Simulation summary

Task: estimate the B3LYP-D4/C-PCM result for the third transition state in the aqueous cleavage of the Ge-Ge bond of GeH(GeH3)F-GeH3 (a cluster model of germanium) by HF (3 further explicit waters, etchant at 1 mol/L, associative path; at this point: 2 H transfers).
Answer: Ge-Ge distance (bond to the leaving group) 5.636 Å and magnitude of the imaginary frequency 548 cm-1

Task: estimate the B3LYP-D4/C-PCM result for the transition state in the aqueous cleavage of the Ge-Ge bond of GeH2(GeH3)-GeH3 (a cluster model of germanium) by HF with HCl (3 further explicit waters, etchant at 1 mol/L, its parts already together, direct path with no adduct; at this point: Ge-F forms, Ge-Ge breaks and 2 H transfers).
Answer: Ge-Ge distance (bond to the leaving group) 2.855 Å, magnitude of the imaginary frequency 526 cm-1, Ge-F distance (forming bond) 2.032 Å and angle between the forming bond and the bond to the leaving group 168 degrees

Task: estimate the B3LYP-D4/C-PCM result for the third transition state in the aqueous cleavage of the Ge-Ge bond of Ge(GeH3)3-GeH3 (a cluster model of germanium) by water (3 further explicit waters, in pure water, direct path with no adduct; at this point: H transfer).
Answer: Ge-Ge distance (bond to the leaving group) 4.283 Å and magnitude of the imaginary frequency 783 cm-1

Q: What does B3LYP-D4/C-PCM give for the first intermediate in the aqueous cleavage of the Ge-Ge bond of Ge(GeH3)(OH)2-GeH3 (a cluster model of germanium) by OH⁻ (3 further explicit waters, etchant at 1 mol/L, associative path; at this point: adduct)?
A: The Ge-Ge distance (bond to the leaving group) is 2.456 Å.

Task: estimate the B3LYP-D4/C-PCM result for the third transition state in the aqueous cleavage of the Ge-Ge bond of GeH2(GeH3)-GeH3 (a cluster model of germanium) by HF2⁻ with NH4⁺ (3 further explicit waters, etchant at 1 mol/L, its parts already together, direct path with no adduct; at this point: H transfer).
Answer: Ge-Ge distance (bond to the leaving group) 6.516 Å and magnitude of the imaginary frequency 613 cm-1

Q: What does B3LYP-D4/C-PCM give for the first transition state in the aqueous cleavage of the Ge-Ge bond of Ge(GeH3)F2-GeH3 (a cluster model of germanium) by HF (3 further explicit waters, etchant at 1 mol/L, direct path with no adduct; at this point: Ge-F forms, Ge-Ge breaks and 2 H transfers) (remark: the vibrations don't confirm a saddle)?
A: The Ge-Ge distance (bond to the leaving group) is 3.664 Å, the magnitude of the imaginary frequency is 24 cm-1, the Ge-F distance (forming bond) is 1.786 Å and the angle between the forming bond and the bond to the leaving group is 82 degrees.

Q: What does B3LYP-D4/C-PCM give for the first intermediate in the aqueous cleavage of the Ge-Ge bond of Ge(OGeH3)3-GeH3 (a cluster model of germanium under its native oxide) by water (3 further explicit waters, in pure water, associative path; at this point: adduct)?
A: The Ge-Ge distance (bond to the leaving group) is 2.444 Å.

Task: estimate the B3LYP-D4/C-PCM result for the second transition state in the aqueous cleavage of the Ge-Ge bond of Ge(GeH3)2(OH)-GeH3 (a cluster model of germanium) by HF2⁻ (3 further explicit waters, etchant at 1 mol/L, direct path with no adduct; at this point: 3 H transfers).
Answer: Ge-Ge distance (bond to the leaving group) 4.142 Å and magnitude of the imaginary frequency 1386 cm-1